Computed values

We ran HSE06 (partly with r2SCAN force constants) + T-matrix and Boltzmann transport on the Al_i defect in zinc-blende indium arsenide (F-43m, #216) (+3 charge state, 1 × 10²⁰ defects per cm³, excluding phonon scattering by free carriers) (remark: the same calculation in r2SCAN missed its lab check on dopants that give free carriers; the defect's scattering is probably a little low) and found that its reduction in lattice thermal conductivity at 300 K is 45 % and its defect contribution to the thermal resistivity at 300 K is 31 m K/kW.